{"compound": "HgCu2SiSeS2Te", "space_group": "Cm", "method": "HSE06", "lattice constant a [Å]": 8.175, "lattice constant b [Å]": 8.067, "lattice constant c [Å]": 6.754, "density [g/cm³]": 5.786, "mean distance to the nearest neighbour [Å]": 2.317, "β of the conventional cell [°]": 126.2}